Computed values

Compound  Space group  Method  Result
Ca2CdC3N6  C2/m  r²SCAN  shear modulus (Hill average) 19.58 GPa; Young's modulus (Hill average) 54.42 GPa; highest zone-centre vibration of the computed cell 2099 cm⁻¹; energy of mixing from CdCN2 and CaCN2 in the R-3m structure 1.235 meV/atom; Poisson's ratio (Hill average) 0.390; longitudinal speed of sound in a polycrystal 5.939 km/s
CuSbSn  F4̄3m  GGA-PBEsol  shear modulus (Hill average) 15.75 GPa; Young's modulus (Hill average) 44.13 GPa; elastic constant C11 129.9 GPa; elastic constant C12 46.98 GPa; elastic constant C44 7.11 GPa; Poisson's ratio (Hill average) 0.401
Zr₄PtAg intermetallic  P4/mmm  EAM (force field)  shear modulus (Hill average) 25.01 GPa; Young's modulus (Hill average) 70.12 GPa; elastic constant C11 128.5 GPa; elastic constant C12 109.3 GPa; elastic constant C13 117.0 GPa; elastic constant C33 126.8 GPa
Ga₂MgSeSTe₂  P1  MACE-MPA-0 (machine-learned potential)  shear modulus (Hill average) 16.22 GPa; Young's modulus (Hill average) 41.64 GPa; Poisson's ratio (Hill average) 0.283; longitudinal speed of sound in a polycrystal 3.525 km/s; transverse speed of sound in a polycrystal 1.938 km/s; elastic Debye temperature 209.1 K
MgAgBO₃  P1̄  SevenNet-0 (machine-learned potential)  shear modulus (Hill average) 33.09 GPa; Young's modulus (Hill average) 89.52 GPa; Poisson's ratio (Hill average) 0.352; longitudinal speed of sound in a polycrystal 5.598 km/s; transverse speed of sound in a polycrystal 2.672 km/s; elastic Debye temperature 397.5 K
GaAlAsN  Pmc21  PET-OMAD-S (machine-learned potential)  shear modulus (Hill average) 58.22 GPa; Young's modulus (Hill average) 148.3 GPa; Poisson's ratio (Hill average) 0.274; Vickers hardness (empirical estimate) 8.791 GPa; longitudinal speed of sound in a polycrystal 6.216 km/s; transverse speed of sound in a polycrystal 3.469 km/s
Nb₃Pd intermetallic  Pm3̄n  PET-OMat-S (machine-learned potential)  shear modulus (Hill average) 56.05 GPa; Young's modulus (Hill average) 151.6 GPa; elastic constant C11 290.4 GPa; elastic constant C12 112.0 GPa; elastic constant C44 40.70 GPa; Poisson's ratio (Hill average) 0.353
SrMgZn₄ intermetallic  P6/mmm  PET-MAD-S 1.6 (machine-learned potential)  shear modulus (Hill average) 35.55 GPa; Young's modulus (Hill average) 87.01 GPa; elastic constant C11 120.5 GPa; elastic constant C12 35.22 GPa; elastic constant C13 18.30 GPa; elastic constant C33 94.33 GPa